Calculated properties

With EAM (force field), we obtain for Ti4CoNi3 [Amm2, No. 38] a mean atomic volume of 14.3 Å3/atom.
Calculations on Sr6Zn5Al [Cmmm, No. 65] with r2SCAN+D3(BJ)-ATM yield a mean atomic volume of 29.1 Å3/atom.
With HSE06, we obtain for Sr2TeSe5 [Cmm2, No. 35] a mean atomic volume of 26.9 Å3/atom.
With PET-OMat-S (machine-learned potential), we obtain for Ba4SbAs3 [P1] a mean atomic volume of 36.2 Å3/atom.